DFT results

formula & symmetry & case & method & remark & result & lab value \\
\hline
C2 Cd1 Hg1 O6 & No. 148 & +3% biaxial strain parallel to (0001) & GGA-PBE & - & volume 12.7 Å³/atom & - \\
Mg4ZnS5 & C2/m & - & GGA-PBEsol & - & formation energy -1.34 eV/atom & - \\
cubic perovskite BaMoO$_3$ & - & - & GGA-PBEsol & - & density 7.174 g/cm³; mean distance to the nearest neighbour 2.178 Å; lattice constant a 4.023 Å; mean distance from the Mo site to its 6 nearest neighbours 2.011 Å & density = 7.08 g/cm³ (cubic perovskite, theoretical density), a = 4.04 Å (perovskite type) \\
Sc2Ge2Se5 & P-3m1 & - & LDA & - & formation energy -1.03 eV/atom & - \\
C2 Hf3 N5 Zr4 & No. 107 & +1.6% biaxial strain parallel to (001) & PET-MAD-S 1.6 (machine-learned potential) & - & energy relative to the unstrained cell 9.862 meV/atom; mean in-plane stress, positive in tension 7.809 GPa & - \\
Cd1 Cl2 & No. 166 & +1.5% strain along [1$\bar{1}$00], no Poisson relaxation & PBE+D3(BJ) & - & energy relative to the unstrained cell 0.534 meV/atom; uniaxial stress, positive in tension 0.791 GPa & - \\
6H-SiC & No. 186 & P63mc (form 2) before relaxation & SevenNet-l3i5+D3(BJ) (machine-learned potential) & - & formation energy -0.32 eV/atom & formation enthalpy = -65.2 kJ/mol (6H, 298 K) \\
C5 Ge3 Si8 & No. 8 & +2.4% [001] uniaxial strain & PET-OMat-S (machine-learned potential) & - & volume 14.0 Å³/atom & - \\
L11 NiCu & No. 166 & - & GGA-PBEsol & - & mean Fermi velocity 3.482 10⁵ m/s & - \\
Ge1 Mn1 O4 & No. 65 & - & SevenNet-l3i5 (machine-learned potential) & not the ground state & lowest optical phonon at the zone centre (negative if imaginary) 135.2 cm⁻¹ & - \\
WTiO4 & I-4m2 & - & PBEsol+U & - & density of states within about 0.2 eV of the Fermi level 0.320 states/eV per atom & - \\
Br4 Cd1 Hg1 & No. 115 & - & LDA & without LO-TO splitting & highest zone-center phonon frequency 198 cm-1 & - \\
W3MoS8 & P-6m2 & - & GGA-PBEsol & - & hole mass (harmonic mean over directions) 0.740 m_e & - \\
Cr1 Ge1 Mn1 P1 & No. 8 & -3% strain along [100], no Poisson relaxation & GGA-PBEsol & doubtful & mean distance to the nearest neighbour 2.301 Å; shortest distance from Mn to its first shell of neighbours 2.242 Å; longest distance from Mn to its first shell of neighbours 2.464 Å & - \\
Ge1 Hf2 O6 & No. 164 & - & MACE-MPA-0 (machine-learned potential) & without LO-TO splitting & highest zone-center phonon frequency 594 cm-1 & - \\
Ag1 O6 Sc1 V2 & No. 121 & - & PET-OMat-S (machine-learned potential) & without LO-TO splitting & highest zone-center phonon frequency 800 cm-1 & - \\